Calculated properties

According to r2SCAN+rVV10, Mn3MoNbP5 in P6_3mc, no. 186 has a magnetic moment of 0.00 μ_B/atom. At the r2SCAN level, Al3Co4Mn in Im-3m, no. 229 shows a magnetic moment of 0.54 μ_B/atom.